First-principles data

| compound | system | method | average nearest-neighbor distance ⟨d_NN⟩ [Å] | vertical distance between the top and bottom atoms [Å] | shortest Zr–neighbor distance in the first coordination shell [Å] | first-shell Zr bond distance (max.) [Å] | in-plane transverse strain [%] |
|---|---|---|---|---|---|---|---|
| ZrS2 | isolated sheet, uniaxially strained by +4% along a shortest lattice vector | r2SCAN meta-GGA | 2.558 | 2.818 | 2.558 | 2.597 | -0.792 |